Task: estimate the DFT-r2SCAN result for an O atom (bonded to 2 In, 1 Ga and 1 Zn; 3.06 Å from the defect) at an O vacancy (charge +2; the missing O was bonded to 2 In and 1 Ga; nearest metals In at 2.1 Å, In at 2.5 Å, Ga at 2.6 Å, Ga at 3.2 Å and Zn at 3.6 Å) in reduced-density amorphous InGaZnO4 (ρ = 5.53 g cm⁻³) (remark: such values missed their lab check; a learned potential made the glass; includes a lasting rearrangement of the glass).
Answer: quadrupole coupling C_Q of ¹⁷O -2.54 MHz and field-gradient asymmetry η 0.80